Compound  Symmetry  Case  Method  Remark  Result  measured
MgSc2O4  Cmce  -  MS1  -  E_f -3.24 eV/atom  -
Ge2Sn4Se5Te  P3m1  +3% shear strain between [1-100] and [11-20]  PET-OMat-S (machine-learned potential)  -  E(ε) − E(0) 1.805 meV atom⁻¹; shearing stress (τ) 0.710 GPa  -
La2Y3ScO9  P3m1, No. 156  -  DFT-r2SCAN  doubtful  hole effective mass mh* harmonically averaged over directions 2.994 m_e  -
PtNiSi  P4/nmm  -  DFT-PBEsol  -  mean density of states in a window of roughly ±0.2 eV centred on EF 0.112 states/eV per atom; modulus of rigidity (Hill average) 74.63 GPa; Young's modulus E in the Hill approximation 202.5 GPa; single-crystal elastic constant C11 299.9 GPa; single-crystal elastic constant C12 203.2 GPa; single-crystal elastic constant C13 180.6 GPa  -
Y2Zn17  R-3m, No. 166  -  DFT (LDA)  -  optical reflectance for 589 nm light 65.61 %; optical constant n at 589 nm 4.292; extinction coefficient k at 589 nm 4.681; optical constant n at 193 nm 0.407; extinction coefficient k at 193 nm 2.052  -
ordered Zr0.25Ti0.75O2  Pm, No. 6  -1.2% [010] uniaxial strain  PET-MAD-S 1.6 (machine-learned potential)  -  volume per atom 12.0 Å3/atom  -
GeAt2  P63mc, No. 186  -  rev-vdW-DF2  -  E_f -0.42 eV/atom  -
C6H18Cr2N12  R-3  +1.6% uniaxial strain along [1-100]  DFT-r2SCAN  -  maximum atom-resolved spin moment 2.699 μB  -
CeInOSe2  P4/nmm, No. 129  -  DFT-PBEsol  -  E_f -1.80 eV/atom  -
Sr2RuZnO6  I4/m, No. 87  -  DFT-HSE06  without LO-TO splitting  highest Γ-point phonon frequency 784 cm^-1  -
Zn2LaSi2  P4/mmm, No. 123  cell parameters taken from Mg2LaSi2  DFT-HSE06  -  calculated energy band gap 0.00 eV  -
HNiOCl  Cm, No. 8  parallel magnetic moments  DFT-PBEsol  -  length of lattice vector a 5.617 Å; length of lattice vector b 3.243 Å; c-axis lattice parameter 5.813 Å; crystallographic density Dx 3.686 g/cm3; avg. NN distance rNN 1.564 Å  HNiOCl (C19 type, hexagonal 6-layer cell, R-3m): density = 3.57 g/cm³ (293 K, displacement in decalin)